monoclinic gallia, Be substituting for Ga paired with Mg substituting for Ga (Be_Ga–Mg_Ga), charge -1, spin 1/2, on the Ga site with 4 O at a mean 1.84 Å and the Ga site with 6 O at a mean 2.00 Å, about C1 symmetry, nucleus: Ga with 4 O at 1.81 to 1.91 Å, 1.91 Å from the atom with the most spin; DFT-HSE06; C_Q(⁶⁹Ga): 28.9 MHz; nuclear quadrupole coupling asymmetry η: 0.86; atomic spin population (Voronoi partitioning): -0.007 electrons; s contribution to the site's PAW-sphere spin magnetisation: -0.005 electrons; l = 1 component of the spin population in the atom's PAW sphere: -0.010 electrons; d-orbital spin population in the atom's PAW sphere: 0.004 electrons
gallium(III) nitride (GaN), Si substituting for Ga paired with a N interstitial (Si_Ga–N_i), charge +1, spin 1/2, about Cs symmetry, nucleus: Ga with 4 N at 1.90 to 1.92 Å, 1.9 Å from the atom with the most spin, mean of 2 alike; DD-PBE0 on HSE06 geometries; C_Q(⁶⁹Ga): 19.6 MHz; atomic spin population (Voronoi partitioning): -0.004 electrons